Crystal & System & Method & Remark & Total cross section for ionization by electron impact at 8 eV [Å²] & Total cross section for ionization by electron impact at 10 eV [Å²] & Total cross section for ionization by electron impact at 12 eV [Å²] & Total cross section for ionization by electron impact at 15 eV [Å²] & Total cross section for ionization by electron impact at 20 eV [Å²] & Total cross section for ionization by electron impact at 30 eV [Å²] \\
\hline
gaseous MoCpH(CO) & name: carbonyl(cyclopentadienyl)hydridomolybdenum & binary-encounter-Bethe (BEB) theory on Hartree-Fock orbitals with an ωB97M-V threshold & not checked against measurements; Hartree-Fock's electronic state may differ from DFT's & 0.282 & 1.06 & 2.47 & 4.54 & 8.45 & 14.2 \\
gaseous W(OMe)4 & name: tetramethoxotungsten & binary-encounter-Bethe (BEB) theory on Hartree-Fock orbitals with an ωB97M-V threshold & not checked against measurements; its ionization threshold is unsure; Hartree-Fock's electronic state may differ from DFT's & 0.294 & 0.843 & 1.35 & 3.09 & 7.05 & 13.8 \\
gaseous SiH2(vinyl) & name: dihydrido(vinyl)silicon & binary-encounter-Bethe (BEB) theory on Hartree-Fock orbitals with an ωB97M-V threshold & not checked against measurements & 0.0462 & 0.411 & 0.840 & 1.95 & 3.97 & 6.81 \\
gaseous Ni(CNMe) & name: (methyl isocyanide)nickel & binary-encounter-Bethe (BEB) theory on Hartree-Fock orbitals with an ωB97M-V threshold & not checked against measurements; its ionization threshold is unsure; Hartree-Fock's electronic state may differ from DFT's & 0.511 & 0.971 & 1.34 & 1.97 & 3.27 & 5.66 \\
gaseous Mo(cod) & name: (1,5-cyclooctadiene)molybdenum & binary-encounter-Bethe (BEB) theory on Hartree-Fock orbitals with an ωB97M-V threshold & not checked against measurements; Hartree-Fock's electronic state may differ from DFT's & 0.381 & 1.43 & 3.08 & 6.29 & 12.0 & 19.8 \\
gaseous GaMe(OSiH3) & name: methyl(siloxo)gallium & binary-encounter-Bethe (BEB) theory on Hartree-Fock orbitals with an ωB97M-V threshold & not checked against measurements & 0.0155 & 0.274 & 0.544 & 1.61 & 4.15 & 7.72 \\
gaseous Al(NH3) & name: amminealuminium & binary-encounter-Bethe (BEB) theory on Hartree-Fock orbitals with an ωB97M-V threshold & not checked against measurements; a structure keeps a stray imaginary mode & 2.79 & 4.31 & 5.55 & 6.78 & 8.06 & 9.24 \\
gaseous Mo(EtCp)(CO)(NO) & name: carbonyl(ethylcyclopentadienyl)(nitrosyl)molybdenum & binary-encounter-Bethe (BEB) theory on Hartree-Fock orbitals with an ωB97M-V threshold & not checked against measurements; its ionization threshold is unsure; Hartree-Fock's electronic state may differ from DFT's & 0.218 & 1.09 & 2.52 & 4.70 & 9.50 & 17.4 \\
gaseous Hf(NCO)2 & name: bis(isocyanato)hafnium & binary-encounter-Bethe (BEB) theory on Hartree-Fock orbitals with an ωB97M-V threshold & not checked against measurements; Hartree-Fock's electronic state may differ from DFT's & 0.0687 & 0.704 & 1.27 & 2.58 & 4.72 & 8.34 \\
gaseous ZrClBr & name: bromochlorozirconium & binary-encounter-Bethe (BEB) theory on Hartree-Fock orbitals with an ωB97M-V threshold & not checked against measurements; its ionization threshold is unsure; Hartree-Fock's electronic state may differ from DFT's & 0.103 & 0.476 & 1.03 & 3.09 & 6.20 & 9.59 \\
gaseous Ta(NtBu)(OH) & name: (tert-butylimido)(hydroxo)tantalum & binary-encounter-Bethe (BEB) theory on Hartree-Fock orbitals with an ωB97M-V threshold & not checked against measurements; Hartree-Fock's electronic state may differ from DFT's; spin-contaminated & 0.478 & 1.26 & 2.29 & 4.13 & 8.26 & 14.1 \\
gaseous GaH(OtBu) & name: (tert-butoxo)hydridogallium & binary-encounter-Bethe (BEB) theory on Hartree-Fock orbitals with an ωB97M-V threshold & not checked against measurements & 0.0278 & 0.304 & 0.622 & 1.78 & 5.02 & 9.88 \\